* CdHgSTe (P3m1): PET-OMat-S (machine-learned potential) volume 31.6 Å³/atom
* TaSnSe2S2 (P2/m), SL with (m, n) = (2, 2): PBE+D3(BJ) density 6.232 g/cm³, mean distance to the nearest neighbour 2.531 Å, lattice constant a 6.665 Å, lattice constant b 3.594 Å, lattice constant c 11.61 Å, β of the conventional cell 91.22 °
* BiSbSe2Te, sheet, two layers, parallel, Se over Te: PBE+D3(BJ) lattice constant a 4.148 Å, mean distance to the nearest neighbour 2.900 Å, height between the outermost atoms 16.86 Å, spacing of the two layers' centres 9.641 Å
* Mg2Cu4SnSi (P-3m1), 2 + 2 superlattice: DFT-PBE density of states within about 0.4 eV of the Fermi level 0.233 states/eV per atom